First-principles data

- interface of ZnCdTe (Zn content 75%) with Hg0.4375Cd0.5625S0.625Se0.375, strained to Hg0.6875Cd0.3125Se (001): HSE06+SOC electron barrier from the first layer into the second -1.470 eV, hole barrier from the first layer into the second 0.603 eV, computed first layer's gap 1.724 eV, computed second layer's gap 0.857 eV
- Cr in contact with CdZnTe2(110): r²SCAN with HSE06 band edges (remark: this method failed a lab check: a barrier's change between two contacts on one III–V crystal; this method failed a lab check: a barrier's change between two nitrides or other such compounds on Si or Ge) electron barrier 0.47 eV, hole barrier 1.01 eV
- interstitial Cl at the Er3Si5(0001)/Si(111) interface, 1.3×10¹⁴ per cm²: DFT-r2SCAN (remark: another sort of site lies lower; a lone dopant may differ; an idealized interface; this method failed its lab check) electron barrier 0.13 eV, hole barrier 0.65 eV
- Bi2TeO6(111) covered by VH2(111): r²SCAN+rVV10 shortest distance across 1.64 Å, interface dipole 0.62 eV
- I4mm BaSrTi2O6(100) [perovskite (110)] on Fddd Sc2Te3(001): r²SCAN+rVV10 work of separation 1.20 J/m², shortest distance across 1.89 Å, interface dipole -0.52 eV
- TaGe2 in contact with 6H-SiC(0001): r²SCAN with HSE06 band edges (remark: this method failed its lab check) electron barrier 1.09 eV, hole barrier 1.82 eV
- interface of PbHfO3 with Sr0.5Pb0.5ZrO3, strained to PbHfO3 (001): a dielectric-dependent hybrid+SOC hole barrier from the first layer into the second -0.046 eV, computed first layer's gap 3.484 eV, computed second layer's gap 4.290 eV
- V3Rh in contact with N-terminated diamond(111): DFT-r2SCAN interface energy 4.28 J/m²
- TaRu(110) covered by Ta2Ni(110): r²SCAN+rVV10 work of separation 5.60 J/m², shortest distance across 2.47 Å, contact potential -0.76 eV
- PtSeS/PtS2 vdW heterojunction: r²SCAN+rVV10 with HSE06 band edges (remark: this method failed a lab check: barrier for holes) hole barrier from the lower sheet into the upper -0.183 eV
- interface of AlGaN (Al content 31.25%) with AlGaN (Al content 75%), strained to AlN (0001): HSE06+SOC electron barrier from the first layer into the second 0.588 eV, computed first layer's gap 3.965 eV, computed second layer's gap 5.042 eV
- Mg3Ni on a-Al2O3: DFT-r2SCAN (remark: a learned potential made the glass; this method failed a lab check: effective work function on HfO₂) effective work function 3.332 eV
- Bi2MoO6(100) covered by V3B2(201): r²SCAN+rVV10 (remark: this method failed a lab check: work of separation) work of separation 2.83 J/m²
- Sc3Si5(11-20)/Si(001) interface with Te substituted for Si, 1.12×10¹⁴ per cm²: DFT-r2SCAN (remark: a lone dopant may differ; an idealized interface; this method failed its lab check) energy relative to the main interface site (in place of Si, in the third atomic layer of Sc3Si5) 0.00 eV, energy relative to the main interface site (in place of Si, in the fourth atomic layer of Sc3Si5) 0.42 eV, energy relative to the main interface site (in place of Si, in the interior of Sc3Si5) 0.41 eV
- YPd3 in contact with O-terminated diamond(100): DFT-r2SCAN interface energy -3.33 J/m²
- crystalline IrNi on a-HfSiO4, with 7 O/nm² at the interface: DFT-r2SCAN (remark: a learned potential made the glass; this method failed its lab check) effective work function 6.096 eV